We ran r²SCAN on Co4FeY (P-6m2, hexagonal) and found that its density is 7.52 g cm⁻³, its signed distance to the hull of all other phases (positive above) is 45 meV per atom, its cohesive energy of the solid is 4.73 eV per atom and its total DOS at the Fermi energy is 0.64 per eV per atom.

We ran r²SCAN on K2NaAlH6 (Fm-3m) and found that its density is 1.71 g cm⁻³, its signed distance to the hull of all other phases (positive above) is -31 meV per atom and its cohesive energy of the solid is 2.38 eV per atom.

When As2Na2OTi2 (I4/mmm, tetragonal) is calculated with r²SCAN, the density is 4.06 g cm⁻³, the signed distance to the hull of all other phases (positive above) is -39 meV per atom and the cohesive energy of the solid is 4.31 eV per atom.

We ran r2SCAN+U on Ag3F6Ni (P-1, triclinic) and found that its density is 6.21 g cm⁻³.

We ran r²SCAN on GdLiPd2S4 (P4_2/mmc, tetragonal) and found that its density is 5.51 g cm⁻³, its signed distance to the hull of all other phases (positive above) is 55 meV per atom and its cohesive energy of the solid is 4.42 eV per atom.

When AsSZr (P4/nmm, tetragonal) is calculated with r²SCAN, the density is 5.96 g cm⁻³, the signed distance to the hull of all other phases (positive above) is 133 meV per atom, the cohesive energy of the solid is 5.12 eV per atom and the total DOS at the Fermi energy is 0.40 per eV per atom.

When AcNpO4 (C2/c, monoclinic) is calculated with r²SCAN, the density is 9.30 g cm⁻³, the signed distance to the hull of all other phases (positive above) is -32 meV per atom and the cohesive energy of the solid is 6.76 eV per atom.

We ran r2SCAN+rVV10 on CuHgSe2Tl (I-4m2, tetragonal) and found that its density is 8.78 g cm⁻³ and its cohesive energy of the solid is 2.72 eV per atom.